r2SCAN gives monoclinic Sc₅ZrN₄ (C2/m) a total magnetic moment per atom of 0.00 μB per atom.

r²SCAN+rVV10 gives rhombohedral Bi₁₇As₂ (R3) a total magnetic moment per atom of 0.00 μB per atom.

r2SCAN gives monoclinic Fe₂IrH₆ (P2₁/c) a total magnetic moment per atom of 0.00 μB per atom.

r2SCAN gives Y3CN (P3m1) (remark: the magnetic order is undecided) a total magnetic moment per atom of 0.06 μB per atom.

r²SCAN+D4 gives trigonal Cd₂Te₃Br₄ (P3̄m1) a total magnetic moment per atom of 0.00 μB per atom.

r2SCAN gives tetragonal CaPt₂AuB (P4/nmm) a total magnetic moment per atom of 0.00 μB per atom.

r2SCAN gives BaAg2Sn2 (I4/mmm) a total magnetic moment per atom of 0.00 μB per atom.

r2SCAN predicts that orthorhombic MgTiSb₂O₈ (Cmm2) has a total magnetic moment per atom of 0.00 μB per atom.

r²SCAN+U gives CaNi3O7 (R-3) a total magnetic moment per atom of 0.00 μB per atom.

r2SCAN predicts that trigonal Mg₃Zr₉C₂N₁₀ (P31m) has a total magnetic moment per atom of 0.00 μB per atom.

r2SCAN gives monoclinic Rb₃Ca₂VMo₂O₁₂ (Cc) a total magnetic moment per atom of 0.00 μB per atom.

HSE06+D3 predicts that GaAsHI (Pmn21) has a total magnetic moment per atom of 0.00 μB per atom.

r2SCAN predicts that TlLuO2 (R-3m) has a total magnetic moment per atom of 0.00 μB per atom.

HSE06 gives monoclinic Be₂Nb₂O₇ (C2) a total magnetic moment per atom of 0.00 μB per atom.

r²SCAN+rVV10 predicts that trigonal HgMoAs₂Se₂ (P3m1) has a total magnetic moment per atom of 0.00 μB per atom.

r2SCAN predicts that Na2Al4O7 (P-3) has a total magnetic moment per atom of 0.00 μB per atom.

r2SCAN gives monoclinic CoMn₃N₄ (C2/m) a total magnetic moment per atom of 0.00 μB per atom.

r2SCAN gives orthorhombic Ca₂YNi (Cmcm) a total magnetic moment per atom of 0.00 μB per atom.

r²SCAN+U gives rhombohedral InMoO₃ (R3c) (remark: the magnetic order is undecided) a total magnetic moment per atom of 0.60 μB per atom.

r2SCAN predicts that tetragonal CoTaO₄ (P4̄2₁m) has a total magnetic moment per atom of 0.00 μB per atom.

r2SCAN predicts that Rb3MgTiBr9 (P-31m) has a total magnetic moment per atom of 0.00 μB per atom.

r2SCAN gives orthorhombic LiAg₂SbSeS₃ (Pmn2₁) a total magnetic moment per atom of 0.00 μB per atom.

r²SCAN+rVV10 gives TlIn3Te3 (Pnnm) a total magnetic moment per atom of 0.00 μB per atom.

r²SCAN+U predicts that hexagonal K₃Ni₂SbO₆ (P6₃/mcm) has a total magnetic moment per atom of 0.00 μB per atom.